Computed values

bixbyite diindium trioxide, point defect N_i, most favourable atomic arrangement for each defect charge | DD-r2SCAN (remark: the supercell may bias an open shell's anisotropy; not checked against measurements) | lowest principal elastic dipole moment at charge +2 and EF = Ev (positive sign: defect expands the lattice) 6.9 eV | elastic dipole tensor, middle principal component, q = +2, EF at VBM, positive if the defect expands the lattice 14.1 eV | highest principal component of the elastic dipole tensor, P_max (charge state +2, Fermi level at the valence band maximum, positive for expansion of the host) 20.0 eV
4H-SiC (P63mc), P on C's site next to a vacancy of C, in its lowest form at each charge | r2SCAN (remark: not checked against measurements) | lowest principal elastic dipole moment at charge -1 and EF = Ev (positive sign: defect expands the lattice) -4.1 eV | elastic dipole tensor, middle principal component, q = -1, EF at VBM, positive if the defect expands the lattice 19.9 eV | highest principal component of the elastic dipole tensor, P_max (charge state -1, Fermi level at the valence band maximum, positive for expansion of the host) 30.2 eV
wurtzite GaN (P63mc), Pt on Ga's site, in its lowest form at each charge | r2SCAN (remark: not checked against measurements) | lowest principal elastic dipole moment at charge +1 and EF = Ev (positive sign: defect expands the lattice) 1.5 eV | elastic dipole tensor, middle principal component, q = +1, EF at VBM, positive if the defect expands the lattice 8.5 eV | highest principal component of the elastic dipole tensor, P_max (charge state +1, Fermi level at the valence band maximum, positive for expansion of the host) 11.5 eV
α-Al2O3 (R-3c), vacancy of O, in its lowest form at each charge | HSE06 (remark: the supercell may bias an open shell's anisotropy; not checked against measurements) | lowest principal elastic dipole moment at charge +1 and EF = Ev (positive sign: defect expands the lattice) -2.4 eV | elastic dipole tensor, middle principal component, q = +1, EF at VBM, positive if the defect expands the lattice -0.7 eV | highest principal component of the elastic dipole tensor, P_max (charge state +1, Fermi level at the valence band maximum, positive for expansion of the host) 6.4 eV
cubic diamond (carbon), As_C–V_C complex, most favourable atomic arrangement for each defect charge | r2SCAN | algebraically smallest eigenvalue of Pij, the elastic dipole tensor, in the 0 charge state (positive if the crystal expands) -17.3 eV | second-largest principal component of the elastic dipole tensor for charge state 0 (positive if the defect expands the lattice) 28.0 eV | highest principal component of the elastic dipole tensor, P_max (charge state 0, positive for expansion of the host) 33.1 eV
alpha-MoSi2 (I4/mmm), Be on Mo's site | r2SCAN (remark: not checked against measurements) | minimum principal component of the elastic dipole tensor (positive = expansive) -5.3 eV | P2, elastic dipole tensor eigenvalue with P1 ≤ P2 ≤ P3 (positive for expansion) 0.5 eV | P1 (elastic dipole principal values ordered P1 ≥ P2 ≥ P3, positive for dilatation of the crystal) 0.5 eV
alpha-quartz germanium(IV) oxide (P3121), point defect H_i, most favourable atomic arrangement for each defect charge | DD-r2SCAN (remark: not checked against measurements) | lowest principal elastic dipole moment at charge +1 and EF = Ev (positive sign: defect expands the lattice) -1.8 eV | elastic dipole tensor, middle principal component, q = +1, EF at VBM, positive if the defect expands the lattice 0.2 eV | highest principal component of the elastic dipole tensor, P_max (charge state +1, Fermi level at the valence band maximum, positive for expansion of the host) 1.6 eV
beta-gallium sesquioxide (C2/m), point defect Fe_Ga, most favourable atomic arrangement for each defect charge | DD-r2SCAN (remark: the spin is unsure; the supercell may bias an open shell's anisotropy; not checked against measurements) | lowest principal elastic dipole moment at charge +1 and EF = Ev (positive sign: defect expands the lattice) -3.4 eV | elastic dipole tensor, middle principal component, q = +1, EF at VBM, positive if the defect expands the lattice -1.9 eV | highest principal component of the elastic dipole tensor, P_max (charge state +1, Fermi level at the valence band maximum, positive for expansion of the host) 3.6 eV
diamond cubic Si (Fd-3m), As on Si's site next to C on Si's site, in its lowest form at each charge | HSE06 | lowest principal elastic dipole moment at charge -1 and EF = Ev (positive sign: defect expands the lattice) -17.0 eV | elastic dipole tensor, middle principal component, q = -1, EF at VBM, positive if the defect expands the lattice -17.0 eV | highest principal component of the elastic dipole tensor, P_max (charge state -1, Fermi level at the valence band maximum, positive for expansion of the host) 3.7 eV
wurtzite beryllium monoxide, N_O–V_O complex, most stable configuration on the diffusion path | r2SCAN (remark: a rival form or path lies close; not checked against measurements) | lowest principal elastic dipole moment at charge +1 and EF = Ev (positive sign: defect expands the lattice) 7.7 eV | elastic dipole tensor, middle principal component, q = +1, EF at VBM, positive if the defect expands the lattice 7.9 eV | highest principal component of the elastic dipole tensor, P_max (charge state +1, Fermi level at the valence band maximum, positive for expansion of the host) 12.5 eV
InGaZnO4 (P2/m), Hf on In's site next to a vacancy of In, with its cations ordered, in its lowest form at each charge | DD-r2SCAN (remark: the supercell may bias an open shell's anisotropy; not checked against measurements) | lowest principal elastic dipole moment at charge -1 and EF = Ev (positive sign: defect expands the lattice) -2.2 eV | elastic dipole tensor, middle principal component, q = -1, EF at VBM, positive if the defect expands the lattice 0.6 eV | highest principal component of the elastic dipole tensor, P_max (charge state -1, Fermi level at the valence band maximum, positive for expansion of the host) 3.6 eV
monoclinic hafnium(IV) oxide (P21/c), H_i–O_i complex, most favourable atomic arrangement for each defect charge | DD-r2SCAN (remark: the pair may not be bound; the supercell may bias an open shell's anisotropy; not checked against measurements) | lowest principal elastic dipole moment at charge +2 and EF = Ev (positive sign: defect expands the lattice) 0.2 eV | elastic dipole tensor, middle principal component, q = +2, EF at VBM, positive if the defect expands the lattice 14.4 eV | highest principal component of the elastic dipole tensor, P_max (charge state +2, Fermi level at the valence band maximum, positive for expansion of the host) 20.2 eV